Q: What does ωB97X give for Ca2MgO3 [P-3m1]?
A: The calculated direct band gap is 10.86 eV.

Q: What does DFT-PBEsol give for Y6InBiO2 [Fm-3m] (uniaxial strain ε = +1% along [110])?
A: The lowest ω_opt(Γ) (< 0 if imaginary) is 64.44 cm⁻¹.

Q: What does PET-OMat-S (machine-learned potential) give for NaSbSe2 [R-3m]?
A: The volume is 26.5 Å³/atom.

Task: estimate the DFT-r2SCAN result for Hf2W3 [R-3m].
Answer: DOS near EF (about ±0.2 eV) 0.875 states/eV per atom

Task: estimate the DFT-r2SCAN result for A15 Nb3Ge (uniaxial strain ε = +0.75% along [110]).
Answer: calculated Eg 0.00 eV
In the lab, unstrained Nb3Ge (A15, Pm-3n) shows a band gap of 0 eV (a metal, no gap).

Task: estimate the HSEsol result for Ca3GaO [Pm-3m] (+0.8% equibiaxial strain in (001)) (remark: doubtful: the k-mesh, or the interpolation on it, may be too coarse).
Answer: energy difference ΔE with respect to the unstrained lattice 1.095 meV atom⁻¹ and average in-plane stress (tensile positive) 0.977 GPa

Task: estimate the DFT-r2SCAN result for Li2BeGeSe4 [I-4] (on the lattice of Li2BeSiSe4).
Answer: lowest ω_opt(Γ) (< 0 if imaginary) 79.85 cm⁻¹, mean high-frequency relative permittivity 5.526, polarization-averaged long-wavelength refractive index 2.351 and birefringence (ne − no) 0.080

Task: estimate the Stillinger-Weber (force field) result for ZnHg3Se4 [R3m].
Answer: volume 26.6 Å³/atom